DFT results

| Formula | Symmetry | Functional | Lowest optical phonon at the zone centre (negative if imaginary) [cm⁻¹] |
|---|---|---|---|
| V4Ta | R-3m | PET-MAD-S 1.6 (machine-learned potential) | 157.6 |
| 1T-germanium(II) iodide | - | DFT (LDA) | 87.50 |